Simulation summary

At the ωB97M-V/SMD//B3LYP-D4 with no outer waters level, the aqueous equilibrium [Fe(H2O)6]³⁺ + CH5N ⇌ [Fe(CH5N)(H2O)5]³⁺ + H2O (ligand, in any protonation state: methylamine) (remark: this method missed its lab check; the method's mean absolute error on like measurements is 8.1 log units) shows a decadic logarithm of the complexation constant at 25 °C of 6.6 and a standard Gibbs energy of reaction (Δ$_{r}$G°) at 25 °C of -37.9 kJ mol⁻¹.
According to LC-ωPBE-D3(BJ)/SMD//B3LYP-D4 with no outer waters, the aqueous equilibrium [In(H2O)6]³⁺ + C7H3NO4²⁻ ⇌ [In(C7H3NO4)(H2O)4]⁺ + 2 H2O (ligand, in any protonation state: dipicolinate) (remark: the same calculation in ωB97M-V/SMD missed its lab check; the method's mean absolute error on like measurements is 8.8 log units) has a decadic logarithm of the complexation constant at 25 °C of 28.6.
At the PBE0-D3(BJ)/SMD//B3LYP-D4 with no outer waters level, the binding of C$_{2}$O$_{4}$²⁻ to [Al(H$_{2}$O)$_{6}$]³⁺ in water to give [Al(C$_{2}$O$_{4}$)(H$_{2}$O)$_{4}$]⁺ and 2 H$_{2}$O (ligand, in any protonation state: oxalate) (remark: the same calculation in ωB97M-V/SMD missed its lab check; the method's mean absolute error on like measurements is 8.8 log units) shows a decadic logarithm of the complexation constant at 25 °C of 23.5.
At the r²SCAN-D4/SMD//B3LYP-D4 with 12 explicit outer waters level, the aqueous ligand substitution [CoF$_{3}$(H$_{2}$O)$_{3}$] + F⁻ → [CoF$_{4}$(H$_{2}$O)$_{2}$]⁻ + H$_{2}$O (remark: the same calculation in ωB97M-V/SMD missed its lab check; the method's mean absolute error on like measurements is 1.9 log units) shows a decadic logarithm of the complexation constant at 25 °C of -2.5.
According to PBE0-D3(BJ)/SMD//B3LYP-D4 with 12 explicit outer waters, the aqueous binding of C$_{2}$O$_{4}$²⁻ to [Sn(H$_{2}$O)$_{5}$]²⁺ yielding [Sn(C$_{2}$O$_{4}$)(H$_{2}$O)$_{2}$] + 3 H$_{2}$O (ligand, in any protonation state: oxalate) (remark: the same calculation in ωB97M-V/SMD missed its lab check; the method's mean absolute error on like measurements is 2.2 log units) has a decadic logarithm of the complexation constant at 25 °C of 6.6.
According to ωB97M-V/C-PCM//B3LYP-D4 with no outer waters, the reaction [Pb(H$_{2}$O)$_{6}$]²⁺ + Cl⁻ ⇌ [PbCl(H$_{2}$O)$_{3}$]⁺ + 3 H$_{2}$O in aqueous solution (remark: the same calculation in ωB97M-V/SMD missed its lab check) has a decadic logarithm of the complexation constant at 25 °C of 8.1.
According to ωB97M-V/SMD//B3LYP-D4 with 12 explicit outer waters, the aqueous equilibrium [Cu(H2O)4]⁺ + C2H2O2S²⁻ ⇌ [Cu(C2H2O2S)(H2O)2]⁻ + 2 H2O (ligand, in any protonation state: thioglycolate) (remark: this method missed its lab check; the method's mean absolute error on like measurements is 1.8 log units) has a decadic logarithm of the complexation constant at 25 °C of 11.5 and a standard Gibbs energy of reaction (Δ$_{r}$G°) at 25 °C of -65.5 kJ mol⁻¹.
At the PBE0-D3(BJ)/SMD//B3LYP-D4 with no outer waters level, [Ga(C$_{2}$H$_{3}$O$_{2}$)(H$_{2}$O)$_{5}$]²⁺ + C$_{2}$H$_{3}$O$_{2}$⁻ = [Ga(C$_{2}$H$_{3}$O$_{2}$)$_{2}$(H$_{2}$O)$_{4}$]⁺ + H$_{2}$O (aqueous) (ligand, in any protonation state: acetate) (remark: the same calculation in ωB97M-V/SMD missed its lab check; the method's mean absolute error on like measurements is 8.8 log units) shows a decadic logarithm of the complexation constant at 25 °C of 12.2.